- amorphous gallium-zinc oxide (1:5 Ga:Zn), O atom (bonded to 1 Ga and 3 Zn; 3.22 Å from the defect) at an O vacancy (charge 0; the missing O was bonded to 4 Zn; nearest metals Zn at 1.5 Å, Zn at 1.7 Å, Zn at 2.0 Å, Zn at 2.1 Å and Zn at 2.8 Å): r2SCAN meta-GGA (remark: such values missed their lab check; a learned potential made the glass) quadrupole coupling C_Q of ¹⁷O -1.66 MHz, field-gradient asymmetry η 0.86
- amorphous mixed oxide of indium, gallium and zinc in the atomic proportions 5:1:6, O atom (bonded to 3 In and 1 Zn; 3.38 Å from the defect) at an O vacancy (charge +2; the missing O was bonded to 1 In, 1 Ga and 1 Zn; nearest metals Zn at 2.4 Å, Ga at 2.7 Å, In at 2.8 Å, Zn at 3.2 Å and Zn at 3.3 Å): LAK on r2SCAN geometries (remark: such values missed their lab check; a learned potential made the glass) quadrupole coupling C_Q of ¹⁷O 1.52 MHz
- amorphous mixed oxide of indium, gallium and zinc in the atomic proportions 2:2:1, O atom (bonded to 3 In; 3.28 Å from the defect) at interstitial H (charge +1; as a hydroxyl; nearest metals In at 2.3 Å, In at 2.6 Å, In at 2.7 Å, In at 2.7 Å and Ga at 3.0 Å): r2SCAN meta-GGA (remark: such values missed their lab check; a learned potential made the glass; includes a lasting rearrangement of the glass) quadrupole coupling C_Q of ¹⁷O -3.66 MHz, field-gradient asymmetry η 0.69
- a-InGaZnO<sub>4</sub> at a low density of 5.24 g/cm³, O atom (bonded to 2 In, 1 Ga and 1 Zn; 3.42 Å from the defect) at interstitial H (charge -1; as a hydroxyl; nearest metals Zn at 2.4 Å, In at 2.6 Å, In at 3.0 Å, Ga at 3.2 Å and Ga at 3.2 Å): HSE06 on r2SCAN geometries (remark: such values missed their lab check; a learned potential made the glass; metals trap two of the electrons, and in HSE06 such forms are almost never as stable as charge +1; includes a lasting rearrangement of the glass) quadrupole coupling C_Q of ¹⁷O -3.53 MHz